Simulation summary

Cu2ZnSnSSe3 (P1, no. 1), tin-site indium (InSn), 1/4 substitution by HSE06 (remark: doubtful) -> calculated widest gap near the Fermi level 0.883 eV [expt.: Cu2ZnSn(S0.25Se0.75)4 (alloy, kesterite, I-4): optical gap 1.1 eV (film, solar cell absorber, S/(S+Se) ratio by EDS, external quantum efficiency)]
Rb2TlFeO4 (I-4, no. 82) by HSE06 (remark: not the ground state) -> calculated band gap 2.22 eV